{"formula": "Bi2SrO4", "sg": "C2/m, no. 12", "xc": "DFT-r2SCAN", "ΔE_f [eV atom⁻¹]": -1.85}
{"formula": "Zn11Pr", "sg": "I41/amd, no. 141", "xc": "DFT-r2SCAN", "ΔE_f [eV atom⁻¹]": -0.26}